Simulation summary

[r²SCAN on r²SCAN+rVV10 geometries] amorphous SiO2 with 4.1 F atoms/nm², C atom (bonded to H and 2 N; C-N 1.32 to 1.33 Å) of intact adsorbed 1,2,4-triazole, θ = 0.69 nm⁻² (remark: one small patch, and a learned potential made the glass; the surface is metastable, as it has a lower form): C Bader charge (ground state) = 1.12 e, net Bader charge of the core-ionized carbon atom, core-hole charge included = -0.14 e, Bader electrons gained by the adsorbate upon core-hole creation (overestimates the charge transfer) = 0.11
[r²SCAN on r²SCAN+rVV10 geometries] clean (10-10) surface of AlN, C atom (in C5H16NSi2; bonded to 3 H and Si; one of 5 alike) of reacted SiMe3(NHSiMe3) (split into C5H16NSi2 (on Al and N) and CH3 (on Al)), θ = 0.59 nm⁻² (remark: other products may be lower): C Bader charge (ground state) = -0.76 e, net Bader charge of the core-ionized carbon atom, core-hole charge included = -1.43 e, Bader electrons gained by the adsorbate upon core-hole creation (overestimates the charge transfer) = 0.15, spread of initial-state C 1s binding-energy shifts over like sites (maximum minus minimum) = 0.40 eV